Computed values

Formula  Space group  Functional  Remark  Formation enthalpy [eV per atom]
BaCuSi  P-6m2  optB88-vdW  -  -0.33
cubic NaPN2  Fd-3m  PBEsol+D3(BJ)  doubtful: it includes the strain energy of another functional's geometry  -0.49
orthorhombic Mg4SSeTe2  Amm2  r2SCAN+SOC  -  -1.27
TiAuZn2  P4/mmm  r2SCAN+rVV10  doubtful: it includes the strain energy of another functional's geometry  -0.25